| Formula | System | Functional | Bader charge of the Ge atom (in the top atomic layer) [e] | Bader charge of the Ge atom (in the second atomic layer) [e] | Bader charge of the Ge atom (in the third atomic layer) [e] | Bader charge of the Ge atom (in the fourth atomic layer) [e] | Bader charge of the Ge atom (in the sixth atomic layer) [e] |
|---|---|---|---|---|---|---|---|
| clean (110) face of GaSb | neutral Ge atom on Ga's site, A = 1.58 nm² per surface cell | r2SCAN+rVV10 | -0.02 | 0.05 | 0.04 | 0.06 | 0.06 |